At the rev-vdW-DF2 on r2SCAN+rVV10 geometries level, lone antimony atom on a free-standing one-layer h-BN membrane with a 21.8° pentagon/heptagon tilt grain boundary of the B-B bonded type (remark: the same calculation in r2SCAN+rVV10 missed its lab check) shows a depth of the deepest binding site below the free-atom energy (positive if bound) of 0.53 eV, a transition-state energy for penetration relative to the free atom of 5.38 eV, a lowest-energy-site energy with respect to an adatom on the pristine monolayer of -0.36 eV and a saddle-point energy for permeation through the sheet, relative to an adatom on the pristine sheet of 5.55 eV.
At the r2SCAN+rVV10 level, a single Co atom on unsupported monolayer hexagonal BN with a six-atom ring hole passivated by 6 H, one per rim atom (remark: this method missed its lab check) shows a depth of the deepest binding site below the free-atom energy (positive if bound) of 0.93 eV, a transition-state energy for penetration relative to the free atom of -0.38 eV, a formation energy at the most stable site, referenced to bulk Co of 3.96 eV, an E_f of the penetration transition state (μ_Co = bulk Co) of 4.51 eV, a lowest-energy-site energy with respect to an adatom on the pristine monolayer of -0.18 eV and a saddle-point energy for permeation through the sheet, relative to an adatom on the pristine sheet of 0.38 eV.
According to rev-vdW-DF2 on r2SCAN+rVV10 geometries, 1H-WSe2 monolayer, free-standing, with two side-by-side Se vacancies in the upper Se plane and one Li atom (remark: the same calculation in r2SCAN+rVV10 missed its lab check) has a depth of the deepest binding site below the free-atom energy (positive if bound) of 2.24 eV, a transition-state energy for penetration relative to the free atom of 1.55 eV, a lowest-energy-site energy with respect to an adatom on the pristine monolayer of -1.21 eV and a saddle-point energy for permeation through the sheet, relative to an adatom on the pristine sheet of 2.58 eV.
According to HSE06-D3(BJ) on r2SCAN+rVV10 geometries, a single Se atom on a freestanding 1H-WS2 monolayer with one S vacancy in the top surface (remark: barely checked against measurements) has an E(host) + E(free atom) − E(host + atom) at the lowest-energy site of 5.88 eV.
According to rev-vdW-DF2 on r2SCAN+rVV10 geometries, one Zr atom on free-standing monolayer 1H-MoSe2 with two Se vacancies, one in each face and as close as they can be (remark: the same calculation in r2SCAN+rVV10 missed its lab check) has a depth of the deepest binding site below the free-atom energy (positive if bound) of 6.31 eV, a transition-state energy for penetration relative to the free atom of -4.01 eV, a lowest-energy-site energy with respect to an adatom on the pristine monolayer of -3.73 eV and a saddle-point energy for permeation through the sheet, relative to an adatom on the pristine sheet of -1.43 eV.
According to rev-vdW-DF2 on r2SCAN+rVV10 geometries, one Hf atom on free-standing monolayer 1H-MoSe2 with a vacancy of one Mo and three of its Se neighbours (cut from the upper face) (remark: the same calculation in r2SCAN+rVV10 missed its lab check) has a depth of the deepest binding site below the free-atom energy (positive if bound) of 8.00 eV and a lowest-energy-site energy with respect to an adatom on the pristine monolayer of -5.90 eV.
According to rev-vdW-DF2 on r2SCAN+rVV10 geometries, one Mn atom on free-standing monolayer 1H-WS2 with one W vacancy (remark: the same calculation in r2SCAN+rVV10 missed its lab check) has a depth of the deepest binding site below the free-atom energy (positive if bound) of 8.78 eV and a lowest-energy-site energy with respect to an adatom on the pristine monolayer of -8.34 eV.
According to DFT (r2SCAN), a pair of substitutional Al and Ru atoms on the Cu sublattice of cubic Cu (Fm-3m) (108-atom host supercell) (remark: this method missed its lab check on indium's pairs in Cu and Ag) has an Eb of the most stable configuration found (Eb > 0 for attraction) of 0.263 eV.
According to RPBE-D3(0) on r2SCAN+rVV10 geometries, one boron atom on defect-free free-standing single-layer hexagonal BN (remark: barely checked against measurements) has an E(host) + E(free atom) − E(host + atom) at the lowest-energy site of 0.57 eV.
According to RPBE on r2SCAN+rVV10 geometries, one Na atom on free-standing monolayer 1H-MoS2 with one Mo vacancy (remark: the same calculation in r2SCAN+rVV10 missed its lab check) has a depth of the deepest binding site below the free-atom energy (positive if bound) of 2.57 eV, a transition-state energy for penetration relative to the free atom of -1.50 eV, a lowest-energy-site energy with respect to an adatom on the pristine monolayer of -1.70 eV and a saddle-point energy for permeation through the sheet, relative to an adatom on the pristine sheet of -0.63 eV.
At the rev-vdW-DF2 on r2SCAN+rVV10 geometries level, one Sr atom on free-standing graphene with a four-atom hole (one C and its three neighbours) whose 6 rim atoms each carry one H (remark: the same calculation in r2SCAN+rVV10 missed its lab check) shows a depth of the deepest binding site below the free-atom energy (positive if bound) of 2.22 eV, a transition-state energy for penetration relative to the free atom of -1.32 eV, a lowest-energy-site energy with respect to an adatom on the pristine monolayer of -1.29 eV and a saddle-point energy for permeation through the sheet, relative to an adatom on the pristine sheet of -0.38 eV.
At the HSE06+rVV10 on r2SCAN+rVV10 geometries level, one Cu atom on free-standing monolayer 1H-WS2 with a vacancy of one W and all its six S neighbours (remark: the same calculation in r2SCAN+rVV10 missed its lab check; the empty opening is metastable) shows a depth of the deepest binding site below the free-atom energy (positive if bound) of 4.73 eV and a lowest-energy-site energy with respect to an adatom on the pristine monolayer of -3.77 eV.